[PBEsol] bcc strontium (001) surface, 21.0 Å slab: γ_surf = 0.40 J/m2
[PBE] cubic Al3Co (Pm-3m, #221): density of states within about 0.2 eV of the Fermi energy = 0.373 states/eV per atom